{"formula": "hexagonal Hf₅Pt₃", "sg": "P6₃/mcm", "case": "neutral hafnium-site vacancy (V_{Hf}) (8-fold site), 32 atoms per supercell", "xc": "r²SCAN", "mean outward shift of the defect site's first shell of neighbours [Å]": -0.097, "largest shift of a host atom [Å]": 0.377}
{"formula": "Hf2TiS5Se", "case": "Sb substituting for Hf (next to 6 S) in a sheet, 25% Sb", "xc": "PBEsol", "remark": "doubtful", "net spin moment of the cell [μB]": 0.297, "largest spin moment on one atom [μB]": 0.044}
{"formula": "Sr5Cu2O8", "sg": "I4/mmm", "case": "neutral O vacancy, 45-atom cell, from the pure elements", "xc": "MACE-MPA-0 (machine-learned potential)", "defect formation energy [eV]": 2.27}
{"formula": "monoclinic Pt₂GaSi", "sg": "P2₁/m", "xc": "HSE12s", "density of states within about 0.4 eV of the Fermi level [states/eV per atom]": 0.183}
{"formula": "rhombohedral GeAs₂Te₄", "sg": "R-3m", "case": "sodium-on-germanium substitution (Na_{Ge}), 1 of 4 replaced", "xc": "LDA", "calculated widest gap near the Fermi level [eV]": 0.411, "calculated gap between filled and empty levels [eV]": 0.000}
{"formula": "orthorhombic CdNiF₄", "sg": "Cmmm", "case": "(0 1 0) face, thickness t = 10.4 Å", "xc": "r²SCAN+rVV10", "ionization potential [eV]": 6.96}
{"formula": "monoclinic Pd₈PtTe₆", "sg": "Cm", "case": "closely spaced dopants", "xc": "OFR2", "remark": "doubtful: it includes the strain energy of another functional's geometry", "interaction energy of the pair (negative for attraction) [eV]": 0.105}
{"formula": "tetragonal SrMg₂Rh₂", "sg": "P4/mbm", "xc": "PET-MAD-S 1.6 (machine-learned potential)", "shear modulus (Hill average) [GPa]": 30.85, "Young's modulus (Hill average) [GPa]": 80.92, "elastic constant C11 [GPa]": 128.4, "elastic constant C12 [GPa]": 50.30, "elastic constant C13 [GPa]": 45.24, "elastic constant C33 [GPa]": 108.8}